formula  method  remark  single-path rate of place exchange between adatom and surface atom at 25 °C [s⁻¹]  single-path rate of place exchange between adatom and surface atom at 100 °C [s⁻¹]  single-path rate of place exchange between adatom and surface atom at 250 °C [s⁻¹]  single-path rate of place exchange between adatom and surface atom at 400 °C [s⁻¹]
single Mo atom adsorbed on a pseudomorphic Cu bilayer on Ru(0001)  transition-state theory on r²SCAN+rVV10  not checked against measurements; a lower site may have been missed; the adatom is metastable, as it's lower once it enters or rearranges the surface; a lower route may have been missed; functionals disagree on its spin; the added element's arrangement is assumed; the prefactor is assumed, and may be tenfold off  100000  3.4e+06  1.9e+08  1.7e+09